## Cd3Hg2SeTe4 (R3m), -0.8% (10-10) biaxial strain
r2SCAN results
remark: without LO-TO splitting
highest-frequency Γ mode without LO–TO splitting: 167 cm⁻¹